According to harmonic transition-state theory on RPBE//rev-vdW-DF2, the reaction MoO2(acac)2* → MoO2(CH3C(O)CHC(CH2)O)(acac)* + H* on Mo(321) (acac: acetylacetonate) has a log10 of the rate constant of the forward reaction in s⁻¹ at 200 °C of 12.1, a log10 of the rate constant of the forward reaction in s⁻¹ at 300 °C of 12.2, a log10 of the rate constant of the forward reaction in s⁻¹ at 400 °C of 12.3, a log10(k_rev/s⁻¹) at 300 °C, per site at unit coverages of 4.7 and a common logarithm of the reaction probability per molecule striking the surface from the gas at 300 °C of 0.0.
According to harmonic transition-state theory on optB88-vdW//rev-vdW-DF2, the reaction RhO(CH2CHCH2)* → RhO* + CH2CHCH2* on Rh(111) (remark: the same calculation in rev-vdW-DF2 missed its lab check on barriers) has a log10 of the rate constant of the forward reaction in s⁻¹ at 200 °C of 6.0, a log10 of the rate constant of the forward reaction in s⁻¹ at 300 °C of 7.1, a log10 of the rate constant of the forward reaction in s⁻¹ at 400 °C of 7.9 and a log10(k_rev/s⁻¹) at 300 °C, per site at unit coverages of 10.7.
At the harmonic transition-state theory on optB88-vdW//rev-vdW-DF2 level, *BH₂Cl → *BHCl + *H over Ru(0001) (remark: the same calculation in rev-vdW-DF2 missed its lab check on barriers) shows a log10 of the rate constant of the forward reaction in s⁻¹ at 200 °C of 12.0, a log10 of the rate constant of the forward reaction in s⁻¹ at 300 °C of 12.3, a log10 of the rate constant of the forward reaction in s⁻¹ at 400 °C of 12.5, a log10(k_rev/s⁻¹) at 300 °C, per site at unit coverages of 11.8 and a common logarithm of the reaction probability per molecule striking the surface from the gas at 300 °C of 0.0.
According to harmonic transition-state theory on rev-vdW-DF2, *BF₂ → *BF + *F over Ir(111) (remark: this method missed its lab check on barriers) has a log10 of the rate constant of the forward reaction in s⁻¹ at 200 °C of 2.3, a log10 of the rate constant of the forward reaction in s⁻¹ at 300 °C of 4.0, a log10 of the rate constant of the forward reaction in s⁻¹ at 400 °C of 5.3 and a log10(k_rev/s⁻¹) at 300 °C, per site at unit coverages of 10.1.